Task: estimate the HISS result for a stack of pseudomorphic Ge on Si(001) (interface 1) (remark: the same calculation in HSE06 missed its lab check).
Answer: valence band offset (VBM of Ge less that of Si) 1.03 eV

Task: estimate the DFT-PBEsol result for randomly distributed substitutional N on C sites in C1 Ta1 [Fm-3m] (defect-to-lattice-site ratio 12.0:100, corresponding to 24% of the carbon positions).
Answer: root-mean-square displacement of the atoms from their lattice sites 0.04 Å and largest principal strain against the perfect crystal at equal volume (in any cell, uncertain by up to 2 points) 0.1 %

Task: estimate the scalar-relativistic LDA result for a neutral Ca atom interacting with a neutral As atom in vacuum (lowest-lying state found, measured from the free-atom dissociation limit) (remark: not checked against measurements).
Answer: interaction energy (0.5 Å apart) 1203.1 eV, interaction energy (0.6 Å apart) 660.9 eV, interaction energy (0.7 Å apart) 398.6 eV, interaction energy (0.8 Å apart) 256.1 eV, interaction energy (0.9 Å apart) 168.0 eV and interaction energy (1 Å apart) 110.0 eV

Task: estimate the PBE0-D3(BJ)//ωB97X-D3(BJ) result for dissociative electron attachment to gas-phase AlCl(OH)2 yielding Cl⁻ and Al(OH)2 (remark: not checked against measurements).
Answer: thermochemical threshold energy at 0 K 1.44 eV